## Br5CaPd (space group C2/c)
DFT (r2SCAN) results
Br-site bond distance averaged over the first neighbor shell: 2.613 Å

## Br3HgLi (space group C2/m)
r2SCAN+D3(BJ) results
Br-site bond distance averaged over the first neighbor shell: 2.663 Å

## BrI2KSn (space group P21/m)
rVV10 results
Br-site bond distance averaged over the first neighbor shell: 2.708 Å

## CsVBr6 (space group C2/m)
DFT (PBEsol) results
Br-site bond distance averaged over the first neighbor shell: 2.424 Å

## BrKO2Se (space group P21/m)
DFT (PBEsol) results
Br-site bond distance averaged over the first neighbor shell: 2.789 Å

## Br3Sn (space group C2/m)
r2SCAN+D3(BJ) results
Br-site bond distance averaged over the first neighbor shell: 2.468 Å